First-principles data

formula & system & method & remark & net areal density of Rh atoms added per cycle at 400 °C [atoms/nm²] \\
\hline
thermal ALD of Rh on Rh(111) using RhCl₃ and Al(CH₃)₃ & doses: 10 Pa for 2 s then 100 Pa for 10 s, with 5 s purges & a mean-field microkinetic model on r2SCAN+rVV10//rev-vdW-DF2 (worse than guessing on published processes) & this model missed its lab check; the slab's lower magnetic state isn't used; no growth of Rh, with solid C favoured; that may be false, as this functional puts deposition too far uphill; not yet steady & 0.00 \\